| Crystal | Space group | Case | Method | Remark | Work function [eV] |
|---|---|---|---|---|---|
| LaRhP | #194 | (112̄0) surface plane, 4.1 Å film | MS1 | - | 3.37 |
| TiVZn4 | P4/mmm | (110) surface, 7.7 Å film | GGA-PBEsol | - | 4.20 |
| CaCoGa4 | Pmma | (001) surface, 13.5 Å film | r²SCAN | - | 3.14 |
| NiAu₂Sn₄ | #12 | (001) surface plane, 17.3 Å film | GGA-PBEsol | - | 4.47 |
| In₂AlAs₃ | #164 | (101̄0) surface plane, 13.6 Å film | HSE | - | 4.53 |
| SrPd₄In₆ | #121 | (100) surface plane, 10.5 Å film | r2SCAN+D3(BJ)-ATM | - | 4.19 |
| PdCuAl₂ | #225 | (110) surface plane, 6.4 Å film | GGA-PBEsol | doubtful | 4.76 |
| Fe₅Si | #65 | (010) surface plane, 5.9 Å film | GGA-PBEsol | - | 5.22 |